DFT results

crystal  system  method  remark  result
amorphous In-Ga-Zn-O (In:Ga:Zn = 5:1:6)  O atom (bonded to 1 In, 1 Ga and 1 Zn; 2.95 Å from the defect) at an O vacancy (charge +2; the missing O was bonded to 2 In and 2 Zn; nearest metals In at 2.5 Å, Zn at 2.6 Å, Zn at 2.6 Å, Zn at 2.6 Å and In at 2.7 Å)  r2SCAN  such values missed their lab check; a learned potential made the glass  electric quadrupole coupling constant C_Q of the O-17 nucleus 5.01 MHz; quadrupole asymmetry parameter η 0.69
amorphous Ga-Zn-O with Ga:Zn = 1:1  O atom (bonded to 1 Ga and 3 Zn; 3.85 Å from the defect) at an O vacancy holding one H (charge -1; as H on metal; the missing O was bonded to 1 Ga and 3 Zn; nearest metals Ga at 1.5 Å, Zn at 1.7 Å, Zn at 1.8 Å, Zn at 2.0 Å and Ga at 3.3 Å)  HSE06 on r2SCAN geometries  such values missed their lab check; a learned potential made the glass; metals trap two of the electrons, and in HSE06 such forms are almost never as stable as charge +1  electric quadrupole coupling constant C_Q of the O-17 nucleus -3.20 MHz
a-InGaZnO4 (cooling rate 270 K/ps)  O atom (bonded to 2 In, 1 Ga and 1 Zn; 2.82 Å from the defect) at an O vacancy holding two H (charge +2; as one H on metal and a hydroxyl; the missing O was bonded to 2 Ga and 1 Zn; nearest metals Ga at 1.8 Å, Zn at 1.9 Å, Ga at 2.4 Å, In at 2.8 Å and Zn at 3.6 Å)  LAK on r2SCAN geometries  such values missed their lab check; a learned potential made the glass; includes a lasting rearrangement of the glass  electric quadrupole coupling constant C_Q of the O-17 nucleus 2.14 MHz
amorphous In-Zn-O with In:Zn = 1:1  O atom (bonded to 3 In; to 3 In and 1 Zn without the defect; 2.60 Å from the defect) at an O vacancy (charge +2; the missing O was bonded to 4 In; nearest metals In at 2.1 Å, In at 2.3 Å, In at 2.6 Å, In at 2.7 Å and Zn at 3.0 Å)  r2SCAN  such values missed their lab check; a learned potential made the glass; includes a lasting rearrangement of the glass  electric quadrupole coupling constant C_Q of the O-17 nucleus 3.17 MHz; quadrupole asymmetry parameter η 0.82